First-principles data

| compound | space group | case | theory | remark | result |
|---|---|---|---|---|---|
| LaB3O6 | C2/c | P substituting for O (site 1 of 3), 1 in 36 | vdW-DF2 | doubtful | calculated widest gap near the Fermi level 1.664 eV |
| GaIn2PAs2 | Pm | S_As defect (site 4 of 4), 1 in 8 | DFT-HSE06 | - | calculated widest gap near the Fermi level 0.553 eV; calculated gap between filled and empty levels 0.000 eV |
| titanium silver fluoride (TiAgF6) | P-1 | neutral v_F defect (site 1 of 3), 32-atom cell | DFT-r2SCAN | doubtful | calculated widest gap near the Fermi level 2.497 eV |
| barium cadmium tungsten oxide (Ba2CdWO6) | I4/m | - | DFT-HSE06 | - | calculated widest gap near the Fermi level 4.696 eV; calculated gap between filled and empty levels 4.696 eV |
| sodium lithium actinium phosphide (NaLi2AcP2) | P-3m1 | Sr_Ac defect, 11.1% Sr | DFT-PBEsol | - | calculated widest gap near the Fermi level 0.853 eV; calculated gap between filled and empty levels 0.000 eV |
| SiTe2 | - | isolated sheet | DFT-HSE06 | - | calculated widest gap near the Fermi level 2.210 eV; calculated gap between filled and empty levels 2.210 eV |
| Sr2Bi2O5 | Pnma | - | DFT-HSE06 | - | calculated widest gap near the Fermi level 3.257 eV; calculated gap between filled and empty levels 3.257 eV |
| Cu2CaSiS4 | I-42m | neutral Ar_i defect, 32-atom cell | DD-r²SCANH | - | calculated widest gap near the Fermi level 2.849 eV; calculated gap between filled and empty levels 2.849 eV |